1. LiCaH3 in Pnma, element: H, temperature: 600, vacancies: 2: PET-MAD corrected by r2SCAN, by classical dynamics log₁₀ of the hydrogen self-diffusion coefficient (or its upper limit) from molecular dynamics with a DFT-corrected interatomic potential at 600 K with 2% of H sites vacant -5.55 cm²/s, log₁₀ σ_H (ionic, 600 K, 2% of H sites vacant, value or upper limit) -0.22 log₁₀ of S/cm, activation energy for H diffusion with 2% H vacancies from MD with a DFT-corrected potential 0.21 eV
2. Li3AlH6 (lithium aluminum hexahydride) in #148: PET-MAD corrected by r2SCAN, by classical dynamics (remark: an upper limit) log₁₀ of the hydrogen self-diffusion coefficient (or its upper limit) from molecular dynamics with a DFT-corrected interatomic potential at 600 K with 2% of H sites vacant -7.74 cm²/s, log₁₀ σ_H (ionic, 600 K, 2% of H sites vacant, value or upper limit) -2.46 log₁₀ of S/cm
3. Ba2PtH6 in #64: PET-MAD corrected by r2SCAN, by classical dynamics (remark: an upper limit) log₁₀ of the hydrogen self-diffusion coefficient (or its upper limit) from molecular dynamics with a DFT-corrected interatomic potential at 600 K with 2% of H sites vacant -7.82 cm²/s, log₁₀ σ_H (ionic, 600 K, 2% of H sites vacant, value or upper limit) -2.57 log₁₀ of S/cm
4. Rb3ZnH5 in I4/mcm: PET-MAD corrected by r2SCAN, by classical dynamics (remark: an upper limit) log₁₀ of the hydrogen self-diffusion coefficient (or its upper limit) from molecular dynamics with a DFT-corrected interatomic potential at 600 K with 2% of H sites vacant -7.97 cm²/s, log₁₀ σ_H (ionic, 600 K, 2% of H sites vacant, value or upper limit) -3.09 log₁₀ of S/cm
5. CaLa3H11 in R3m, element: H, temperature: 600, vacancies: 2: PET-MAD corrected by r2SCAN, by classical dynamics log₁₀ of the hydrogen self-diffusion coefficient (or its upper limit) from molecular dynamics with a DFT-corrected interatomic potential at 600 K with 2% of H sites vacant -5.00 cm²/s, log₁₀ σ_H (ionic, 600 K, 2% of H sites vacant, value or upper limit) 0.54 log₁₀ of S/cm, activation energy for H diffusion with 2% H vacancies from MD with a DFT-corrected potential 0.20 eV
6. CsSrH3 in Pm-3m, element: H, temperature: 600, vacancies: 2: PET-MAD corrected by r2SCAN, by classical dynamics (remark: an upper limit) log₁₀ of the hydrogen self-diffusion coefficient (or its upper limit) from molecular dynamics with a DFT-corrected interatomic potential at 600 K with 2% of H sites vacant -6.81 cm²/s, log₁₀ σ_H (ionic, 600 K, 2% of H sites vacant, value or upper limit) -1.80 log₁₀ of S/cm
7. Na2SrAgH5 in I4/mcm, element: H, temperature: 600, vacancies: 2: PET-MAD corrected by r2SCAN, by classical dynamics log₁₀ of the hydrogen self-diffusion coefficient (or its upper limit) from molecular dynamics with a DFT-corrected interatomic potential at 600 K with 2% of H sites vacant -5.98 cm²/s, log₁₀ σ_H (ionic, 600 K, 2% of H sites vacant, value or upper limit) -0.22 log₁₀ of S/cm, activation energy for H diffusion with 2% H vacancies from MD with a DFT-corrected potential 0.26 eV
8. NaBaH3 in #167, element: H, temperature: 600, vacancies: 2: PET-MAD corrected by r2SCAN, by classical dynamics log₁₀ of the hydrogen self-diffusion coefficient (or its upper limit) from molecular dynamics with a DFT-corrected interatomic potential at 600 K with 2% of H sites vacant -5.37 cm²/s, log₁₀ σ_H (ionic, 600 K, 2% of H sites vacant, value or upper limit) -0.16 log₁₀ of S/cm